DFT results

gas-phase reaction BH2Br → BH2 + Br by PBE0-D3(BJ) (remark: not checked against measurements) → reaction enthalpy at 298 K 442.6 kJ/mol, reaction entropy at 298 K and 1 bar 123 J/(mol K)
gas-phase reaction HfCpCl3 + SiH3NHSiH3 → Hf(N(SiH3)2)CpCl2 + HCl, second reactant: a molecular model of an imide bridge; surface modeled: silicon nitride by ωB97M-V//ωB97X-D3(BJ) (remark: not checked against measurements) → reaction enthalpy at 298 K 64.8 kJ/mol, Gibbs energy of reaction at 100 °C and 1 bar 85.5 kJ/mol, Gibbs energy of reaction at 200 °C and 1 bar 90.8 kJ/mol, Gibbs energy of reaction at 300 °C and 1 bar 95.9 kJ/mol, Gibbs energy of reaction at 400 °C and 1 bar 100.9 kJ/mol
gas-phase reaction CH3C(CH2)NH2 → CH3C(CH2)NH + H by CCSD(T)//PBE0-D3(BJ) → reaction enthalpy at 298 K 371.6 kJ/mol
gas-phase ligand-exchange reaction AlH(CH3)2 + AlCl3 → AlH(CH3)Cl + Al(CH3)Cl2 by ωB97M-V//ωB97X-D3(BJ) (remark: not checked against measurements) → reaction enthalpy at 298 K -31.8 kJ/mol, Gibbs energy of reaction at 100 °C and 1 bar -37.1 kJ/mol, Gibbs energy of reaction at 200 °C and 1 bar -38.5 kJ/mol, Gibbs energy of reaction at 300 °C and 1 bar -39.8 kJ/mol, Gibbs energy of reaction at 400 °C and 1 bar -41.2 kJ/mol
gas-phase reaction Ru(dmpd)2 → Ru(CH3C(CH2)CHC(CH2)CH2)(dmpd) + H, dmpd: 2,4-dimethylpentadienyl by ωB97M(2)//PBE0-D3(BJ) (remark: not checked against measurements) → reaction enthalpy at 298 K 390.9 kJ/mol
gas-phase reaction MoOCl4 → MoCl4 + O by r2SCAN-D4//PBE0-D3(BJ) (remark: not checked against measurements) → reaction enthalpy at 298 K 487.4 kJ/mol
gas-phase ligand exchange Cu(acac)2 + SiH2Cl2 → Cu(acac)Cl + SiH2ClOC(CH3)(CHC(CH3)(O)), acac: acetylacetonate by PW6B95-D3(BJ)//ωB97X-D3(BJ) (remark: not checked against measurements) → reaction enthalpy at 298 K 28.0 kJ/mol
the gas-phase reaction SiH3(OiPr) → SiH3(OH) + propene by CCSD(T)//PBE0-D3(BJ) (remark: not checked against measurements) → reaction enthalpy at 298 K 58.0 kJ/mol
gas-phase reaction BH2(NEt2) → BH + HNEt2 by ωB97M-V//PBE0-D3(BJ) (remark: not checked against measurements) → reaction enthalpy at 298 K 504.4 kJ/mol, Gibbs energy of reaction at 298 K and 1 bar 459 kJ/mol, Gibbs energy of reaction at 500 K and 1 bar 428 kJ/mol, Gibbs energy of reaction at 700 K and 1 bar 397 kJ/mol
gas-phase reaction AgCp + H2O → Ag(OH) + CpH by ωB97M(2)//PBE0-D3(BJ) (remark: not checked against measurements) → reaction enthalpy at 298 K 63.2 kJ/mol
gas-phase reaction Ca(OEt)2 → Ca(OH)(OEt) + C2H4 by ωB97M-V//PBE0-D3(BJ) (remark: not checked against measurements) → reaction enthalpy at 298 K 54.5 kJ/mol, Gibbs energy of reaction at 298 K and 1 bar 12 kJ/mol, Gibbs energy of reaction at 500 K and 1 bar -20 kJ/mol, Gibbs energy of reaction at 700 K and 1 bar -51 kJ/mol
the gas-phase reaction tmeda → CH3N(CH3)CH2CH2 + N(CH3)2, tmeda: tetramethylethylenediamine by RPBE//PBE0-D3(BJ) (remark: not checked against measurements) → reaction enthalpy at 298 K 253.9 kJ/mol
gas-phase reaction MoH2Cp2 + SiH3NHSiH3 → MoH(N(SiH3)2)Cp2 + H2, second reactant: a molecular model of an imide bridge; surface modeled: silicon nitride by r2SCAN-D4//ωB97X-D3(BJ) (remark: not checked against measurements) → reaction enthalpy at 298 K 4.5 kJ/mol
the gas-phase reaction Si(CH3)3(OCH3) + Si(OOH)(OSiH3)3 → Si(CH3)3(OOSi(OSiH3)3) + CH3OH, second reactant: a molecular model of a hydroperoxide; surface modeled: silica by PW6B95-D3(BJ)//ωB97X-D3(BJ) (remark: not checked against measurements) → reaction enthalpy at 298 K -13.6 kJ/mol
the gas-phase reaction RhF6 → RhF4 + F2 by ωB97M(2)//PBE0-D3(BJ) (remark: not checked against measurements) → reaction enthalpy at 298 K 198.3 kJ/mol
gas-phase oxidative addition Rh(MeCp) + SiH2Cl2 → RhH(SiHCl2)(MeCp) by PW6B95-D3(BJ)//ωB97X-D3(BJ) (remark: the same calculation in ωB97M-V missed its lab check on transition metals' reaction enthalpies) → reaction enthalpy at 298 K -214.6 kJ/mol